Compound; Symmetry; Case; Functional; Remark; Result
triclinic LiBe₅NOF₁₂; P1; -; the Bethe-Salpeter equation for an X-ray absorption spectrum (on r2SCAN's bands); -; Bethe–Salpeter O 1s photoabsorption cross section at the lowest-energy peak 9.18 Mb
trigonal EuZnGaSi₅As₂; P3̄m1; -; r²SCAN; the magnetic order is undecided; "largest atomic magnetic moment 6.84 μB; spontaneous magnetization 0.38 T; energy by which FM order is favored over the best competing order 0.0 meV per magnetic atom"
cubic CaNiH₃; Pm3̄m; (211) surface plane, NSP calculation; r²SCAN; -; surface energy γ 0.99 J m⁻²
tetragonal K₂Ta₂O₅; P4₂/mmc; -; r²SCAN; -; formation enthalpy -2.58 eV/atom